process H$_{2}$O$_{2}$ + Ga(NH$_{2}$)$_{2}$(NH$_{3}$)(NHGa(NH$_{2}$)$_{2}$(NH$_{3}$)) → Ga(NH$_{2}$)$_{2}$(NH$_{3}$)(OOH) + Ga(NH$_{2}$)$_{3}$(NH$_{3}$) in the aqueous phase, 1 M undissociated species in pure water, implicit solvent only; r2SCAN-D4/SMD//B3LYP-D4 (remark: checked against only a few measurements); G(products) − G(reactants) at 25 °C -21.7 kJ mol⁻¹
solution-phase reaction H$_{2}$O + GeF$_{2}$(OH)(SiH$_{3}$) → GeF$_{2}$(OH)$_{2}$ + SiH$_{4}$ (solvent: water), 1 M undissociated species in pure water, implicit solvent only; ωB97M-V/SMD//B3LYP-D4 (remark: checked against only a few measurements); G(products) − G(reactants) at 25 °C -9.3 kJ mol⁻¹; reaction electronic energy 5.8 kJ mol⁻¹
solution-phase reaction NH$_{2}$OH + SiH$_{4}$ → SiH$_{3}$(ONH$_{2}$) + H$_{2}$ (solvent: water), 1 M undissociated species in pure water, implicit solvent only; ωB97M-V/SMD//B3LYP-D4 (remark: checked against only a few measurements); G(products) − G(reactants) at 25 °C -45.6 kJ mol⁻¹; reaction electronic energy -44.9 kJ mol⁻¹
reaction H$_{2}$O + In(OH)$_{2}$(OInCl$_{2}$(H$_{2}$O))(H$_{2}$O) → InCl$_{2}$(OH)(H$_{2}$O) + In(OH)$_{3}$(H$_{2}$O) in water, 1 M undissociated species in pure water, implicit solvent only; ωB97M-V/C-PCM//B3LYP-D4 (remark: checked against only a few measurements); G(products) − G(reactants) at 25 °C 45.7 kJ mol⁻¹
the aqueous reaction HF + ZrF3(OSi(OH)3) → Si(OH)4 + ZrF4, undissociated molecules at 1 mol/L in pure water, no explicit solvent; PBE0-D3(BJ)/SMD//B3LYP-D4 (remark: checked against only a few measurements; the continuum hydrates HF too weakly); G(products) − G(reactants) at 25 °C -36.8 kJ mol⁻¹
the aqueous reaction H2O2 + SiH2(OH)(SiH3) → H2O + SiH(OH)2(SiH3), undissociated molecules at 1 mol/L in pure water, no explicit solvent; LC-ωPBE-D3(BJ)/SMD//B3LYP-D4 (remark: checked against only a few measurements); G(products) − G(reactants) at 25 °C -436.2 kJ mol⁻¹
solution-phase reaction SiH$_{2}$(CH$_{3}$)$_{2}$ + HF → SiHF(CH$_{3}$)$_{2}$ + H$_{2}$ (solvent: water), 1 M undissociated species in pure water, implicit solvent only; DLPNO-CCSD(T)/CBS//B3LYP-D4 plus ωB97M-V/SMD solvation (remark: checked against only a few measurements; the continuum hydrates HF too weakly); G(products) − G(reactants) at 25 °C -111.3 kJ mol⁻¹
formation of NH3 and AlCl(OH)2(H2O) from HCl and Al(OH)2(NH2)(H2O) in aqueous solution, in pure water, 1 M undissociated molecules, continuum solvation only; ωB97M-V/C-PCM//B3LYP-D4 (remark: checked against only a few measurements); G(products) − G(reactants) at 25 °C -9.4 kJ mol⁻¹